When BaSr2CaS4 (space group Cmmm) (-2% biaxial strain in the (001) plane) is calculated with PBEsol+D3, the harmonic mean of the directional hole effective masses is 0.476 mₑ, the energy relative to the unstrained structure is 7.305 meV/atom and the mean in-plane stress σ$_∥$ (positive = tensile) is -2.292 GPa.
When trigonal U$_3$O$_8$ (space group #162) is calculated with rVV10+U, the largest on-site spin moment is 0.907 μB and the energy relative to the Cmmm phase is 252.6 meV/atom.
We ran r²SCAN on RbLiCdSe2 (space group I-4m2) and found that its bulk elastic modulus is 25 GPa.
When monoclinic PbCo (space group #12) is calculated with HSE12, the computed band gap is 0.0 eV.